Computed values

gas-phase reaction SnBr4 → SnBr3 + Br by r²SCAN-D4//PBE0-D3(BJ) => bond dissociation enthalpy at 298 K 279.7 kJ/mol
gas-phase reaction SiH3(OiPr) → SiH3 + OiPr by PBE0-D3(BJ) (remark: not checked against measurements) => bond dissociation enthalpy at 298 K 437.3 kJ/mol, entropy of reaction at 298 K and 1 bar 158 J/(mol K)
gas-phase reaction GeH3Me → GeH2Me + H by PBE0-D3(BJ) => bond dissociation enthalpy at 298 K 342.2 kJ/mol, entropy of reaction at 298 K and 1 bar 127 J/(mol K)
the gas-phase reaction SnMe3(iBu) → SnMe3 + iBu by r²SCAN-D4//PBE0-D3(BJ) => bond dissociation enthalpy at 298 K 250.1 kJ/mol
gas-phase reaction Mo(CO)5(SMe2) → Mo(CO)5 + Me2S by PBE0-D3(BJ) (remark: this method missed its lab check) => bond dissociation enthalpy at 298 K 138.3 kJ/mol, entropy of reaction at 298 K and 1 bar 163 J/(mol K)
gas-phase reaction Hf(GeH3)(NMe2)3 → Hf(NMe2)3 + GeH3 by ωB97M(2)//PBE0-D3(BJ) (remark: not checked against measurements) => bond dissociation enthalpy at 298 K 307.9 kJ/mol
gas-phase reaction AsH2(SiH3) → AsH2 + SiH3 by CCSD(T)//PBE0-D3(BJ) => bond dissociation enthalpy at 298 K 270.5 kJ/mol
gas-phase reaction Sn(nPr)Cl3 → SnCl3 + nPr by ωB97M-V//PBE0-D3(BJ) in PySCF => bond dissociation enthalpy at 298 K 277.1 kJ/mol
gas-phase reaction InMe(NH2)2 → InMe(NH2) + NH2 by ωB97M(2)//PBE0-D3(BJ) (remark: not checked against measurements) => bond dissociation enthalpy at 298 K 315.0 kJ/mol
gas-phase reaction HfF3(OH) → HfF3 + OH by r²SCAN-D4//PBE0-D3(BJ) (remark: not checked against measurements) => bond dissociation enthalpy at 298 K 541.6 kJ/mol
gas-phase reaction Ru(CO)4(PF3) → Ru(CO)4 + PF3 by r²SCAN-D4//PBE0-D3(BJ) (remark: this method missed its lab check) => bond dissociation enthalpy at 298 K 149.9 kJ/mol
the gas-phase reaction Pb(OH)2 → Pb(OH) + OH by PBE0-D3(BJ) (remark: not checked against measurements) => bond dissociation enthalpy at 298 K 319.7 kJ/mol, entropy of reaction at 298 K and 1 bar 144 J/(mol K)
gas-phase reaction InMe2(nPr) → InMe2 + nPr by r²SCAN-D4//PBE0-D3(BJ) (remark: not checked against measurements) => bond dissociation enthalpy at 298 K 219.7 kJ/mol
gas-phase reaction GaCl2(OAc) → GaCl2 + OAc by r²SCAN-D4//PBE0-D3(BJ) (remark: not checked against measurements) => bond dissociation enthalpy at 298 K 408.7 kJ/mol
the gas-phase reaction MnI → Mn + I by ωB97M-V//PBE0-D3(BJ) => bond dissociation enthalpy at 298 K 189.2 kJ/mol, reaction free energy at 298 K and 1 bar 165 kJ/mol, reaction free energy at 500 K and 1 bar 148 kJ/mol, reaction free energy at 700 K and 1 bar 131 kJ/mol
the gas-phase reaction TiCl3(OEt) → TiCl2(OEt) + Cl by r²SCAN-D4//PBE0-D3(BJ) => bond dissociation enthalpy at 298 K 418.2 kJ/mol
gas-phase reaction Lu(OEt)3 → Lu(OEt)2 + OEt by CCSD(T)//PBE0-D3(BJ) (remark: not checked against measurements) => bond dissociation enthalpy at 298 K 447.8 kJ/mol
gas-phase reaction GeMe2Cl2 → GeMe2Cl + Cl by ωB97M(2)//PBE0-D3(BJ) => bond dissociation enthalpy at 298 K 420.3 kJ/mol
gas-phase reaction GeCl → Ge + Cl by r²SCAN-D4//PBE0-D3(BJ) => bond dissociation enthalpy at 298 K 399.6 kJ/mol
the gas-phase reaction WOCl4(NH2Me) → WOCl4 + MeNH2 by ωB97M-V//PBE0-D3(BJ) (remark: this method missed its lab check) => bond dissociation enthalpy at 298 K 105.8 kJ/mol, reaction free energy at 298 K and 1 bar 59 kJ/mol, reaction free energy at 500 K and 1 bar 27 kJ/mol, reaction free energy at 700 K and 1 bar -5 kJ/mol
gas-phase reaction Hf(CH2Ph)(NMe2)3 → Hf(NMe2)3 + CH2Ph by CCSD(T)//PBE0-D3(BJ) (remark: not checked against measurements) => bond dissociation enthalpy at 298 K 302.2 kJ/mol
gas-phase reaction Te(SH)2 → Te(SH) + SH by ωB97M-V//PBE0-D3(BJ) (remark: not checked against measurements) => bond dissociation enthalpy at 298 K 214.7 kJ/mol, reaction free energy at 298 K and 1 bar 171 kJ/mol, reaction free energy at 500 K and 1 bar 141 kJ/mol, reaction free energy at 700 K and 1 bar 112 kJ/mol
gas-phase reaction AsH2(SMe) → AsH2 + SMe by r²SCAN-D4//PBE0-D3(BJ) (remark: not checked against measurements) => bond dissociation enthalpy at 298 K 232.0 kJ/mol
gas-phase reaction Fe(iPrCp)2 → Fe(iPrCp) + iPrCp by PBE0-D3(BJ) (remark: not checked against measurements; a ground state's spin is unsure) => bond dissociation enthalpy at 298 K 385.3 kJ/mol, entropy of reaction at 298 K and 1 bar 266 J/(mol K)
gas-phase reaction HfF4(PMe3) → HfF4 + PMe3 by ωB97M-V//PBE0-D3(BJ) in PySCF (remark: not checked against measurements) => bond dissociation enthalpy at 298 K 86.3 kJ/mol
gas-phase reaction InCl2(NSi2H6) → InCl2 + NSi2H6, NSi2H6: disilylamido by r²SCAN-D4//PBE0-D3(BJ) (remark: not checked against measurements) => bond dissociation enthalpy at 298 K 284.1 kJ/mol
the gas-phase reaction ZnCl2 → ZnCl + Cl by ωB97M-V//PBE0-D3(BJ) => bond dissociation enthalpy at 298 K 430.9 kJ/mol, reaction free energy at 298 K and 1 bar 390 kJ/mol, reaction free energy at 500 K and 1 bar 362 kJ/mol, reaction free energy at 700 K and 1 bar 334 kJ/mol
gas-phase reaction AgCl(OH2) → AgCl + H2O by PBE0-D3(BJ) (remark: not checked against measurements) => bond dissociation enthalpy at 298 K 71.5 kJ/mol, entropy of reaction at 298 K and 1 bar 120 J/(mol K)
gas-phase reaction Se(OH)2 → Se(OH) + OH by ωB97M-V//PBE0-D3(BJ) (remark: not checked against measurements) => bond dissociation enthalpy at 298 K 284.6 kJ/mol, reaction free energy at 298 K and 1 bar 239 kJ/mol, reaction free energy at 500 K and 1 bar 208 kJ/mol, reaction free energy at 700 K and 1 bar 178 kJ/mol
gas-phase reaction PCl2I → PCl2 + I by CCSD(T)//PBE0-D3(BJ) => bond dissociation enthalpy at 298 K 183.4 kJ/mol
gas-phase reaction BH(NMe2)2 → B(NMe2)2 + H by ωB97M(2)//PBE0-D3(BJ) (remark: not checked against measurements) => bond dissociation enthalpy at 298 K 444.8 kJ/mol
gas-phase reaction IrCl → Ir + Cl by ωB97M(2)//PBE0-D3(BJ) (remark: not checked against measurements; spin-orbit coupling is treated only roughly) => bond dissociation enthalpy at 298 K 337.6 kJ/mol